Computed values

formula, system, functional, result
CAN-type AlAsO4 at 310 K and 1 bar, "10% CF4 in N2, emptied to 0.02 bar", our DFT code (rVV10), working capacity 0.148 mmol/g; share released 17.5 %
"zeolitic BPO4 (framework code ATS, P = 3 bar, T = 412 K)", "Cl2/N2 mixture with 5% Cl2, desorption pressure 0.02 bar", our DFT code (PBE-D4), working capacity 0.583 mmol/g
CAN-type GaPO4 at 315 K and 8 bar, "10% CF4 in N2, emptied to 0.02 bar", VASP (PBE-TS), working capacity 0.173 mmol/g; share released 20.3 %
FER-type SiO2 at 290 K and 2 bar, "10% CF4 in N2, emptied to 0.02 bar", VASP (rev-vdW-DF2), working capacity 0.242 mmol/g